InAs/Al0.5Ga0.5As0.3125Sb0.6875 interface, strained to GaSb (001) | HSE06 + SOC | conduction band discontinuity ΔEc (positive if higher in Al0.5Ga0.5As0.3125Sb0.6875): 1.04 eV | valence band discontinuity ΔEv (positive if higher in InAs): -0.275 eV | calculated band gap Eg of InAs: 0.263 eV | calculated band gap Eg of Al0.5Ga0.5As0.3125Sb0.6875: 1.02 eV
cubic LaAlO3(110) on YFeO3(100) | r2SCAN+rVV10 with HSE06 band edges | valence band discontinuity ΔEv (positive if higher in LaAlO3): -0.539 eV | conduction band discontinuity ΔEc (positive if higher in LaAlO3): 0.700 eV
ScAlO3(100) with a Re(0001) overlayer | r2SCAN+rVV10 with HSE06 band edges (remark: this method failed a lab check: a barrier's change between two metals on one substrate) | electron barrier height: 2.25 eV | hole barrier height: 4.29 eV
Fm-3m PbS(100) on Fm-3m SrTe(100) | r2SCAN+rVV10 | work of separation W_sep: 0.436 J m-2 | minimum distance across the interface d_min: 3.15 Å | dipole-induced potential shift at the interface: 0.248 eV
CuGe2As3 in Cc | r2SCAN+rVV10 | rigidity modulus: 43 GPa | elastic modulus: 108 GPa
film of TiIr3(110) on CdF2(110) | r2SCAN+rVV10 | minimum distance across the interface d_min: 1.87 Å | dipole-induced potential shift at the interface: -0.928 eV
1L-CH/1L-In2Se3-down | r2SCAN+rVV10 | E_bind: 12.1 meV/Å² | interlayer spacing: 2.78 Å | interface dipole (ID): -0.0566 eV
I4/mmm Rb2HgO2(001) on Pm-3m SrZrO3(100) | r2SCAN+rVV10 | work of separation W_sep: 1.75 J m-2 | minimum distance across the interface d_min: 2.24 Å | dipole-induced potential shift at the interface: -3.11 eV